HSE06 hybrid DFT predicts that N on O's site next to Si on Al's site in alpha-Al2O3 in R-3c has a transition level (0/-2) above Ev of 7.28 eV and a transition level (0/-2) below Ec of 0.82 eV.
DD-RSH-CAM gives the rhodium vacancy (V_{Rh}) in Ti2RhIrAs2 in Pm, monoclinic (Wyck. 1a, frac. coords. 0.19 0 0.56) (remark: further charges may be stable) a donor level (+1/0) above Ev of 0.81 eV, a donor level (+1/0) below Ec of 0.75 eV, an acceptor level (0/-1) above Ev of 0.83 eV and an acceptor level (0/-1) below Ec of 0.73 eV.